DFT results

Within r2SCAN+rVV10, Cl6KNaPb in P-31c is found to have a mean Bader basin volume V_Bader of K of 21.7 Å^3, a mean Bader basin volume V_Bader of Na of 9.1 Å^3, a mean Bader basin volume V_Bader of Pb of 16.4 Å^3 and a mean Bader basin volume V_Bader of Cl of 35.6 Å^3.
Within r2SCAN + SOC, CrF2O2 in P2_1/c is found to have a VB spin splitting of 0.00 meV, a valence-band spin-splitting constant of 0.00 eV Å, a conduction band spin-splitting energy of 0.00 meV and a conduction-band spin-splitting coefficient α of 0.00 eV Å.
Mg17Al11Ge in Cm was studied in DFT-r2SCAN, where its stiffness matrix element C11 equals 101 GPa, its stiffness matrix element C12 equals 30.5 GPa, its stiffness matrix element C13 equals 29.4 GPa, its stiffness matrix element C22 equals 87.6 GPa, its stiffness matrix element C23 equals 44.4 GPa and its stiffness matrix element C33 equals 90.1 GPa.
Within DFT-HSE06, MnGaF5 in C2/c is found to have a calculated E_g^dir of 4.93 eV.
Fe3S2Sn2 in R-3m was studied in DFT-r2SCAN, where its DOS at the Fermi level equals 0.45 per eV per atom.
As2CrO7Zn in P2_1/c was studied in r2SCAN+U, where its formation enthalpy equals -1.6 eV/atom.
Within r2SCAN+U, Al2NiO4 in Cm is found to have an energy offset ΔE to the next same-spin valence band of 0.08 eV.
Within r2SCAN shifted to the HSE06 gap, K2O15Si6Ti in Cc is found to have a static index of refraction (electronic only) of 1.59, a clamped-ion dielectric permittivity ε(∞) of 2.54, an index of refraction n for 589 nm light of 1.61, an optical anisotropy Δn in the long-wavelength limit of 0.015, a birefringence (λ = 589 nm) of 0.016 and an Abbe coefficient of 49. As measured, K2O15Si6Ti (davanite, P-1) has a refractive index of 1.684 (at 589 nm, middle principal value).
Br6Mg2Sn in P-31m was studied in r2SCAN+rVV10 shifted to the HSE06 gap, where its ordinary refractive index at 589 nm equals 2.13 and its refractive index n in the crystallographic c direction at λ = 589 nm equals 2.05.
Within DFT-r2SCAN, LaRhPt2 in R-3m is found to have a real part of the dielectric constant at a wavelength of 633 nm of -4.9 and an imaginary part of the dielectric function at 633 nm of 27.
Within DFT-r2SCAN, ordered VW0.25Mo0.75 in Pmmm is found to have a formation enthalpy of -0.1 eV/atom.
Tl3OBr in P63/mmc was studied in r2SCAN+rVV10, where its effective mass of conduction electrons within the a–b plane equals 0.20 m_0 and its electron m* (∥ c) equals 2.1 m_0.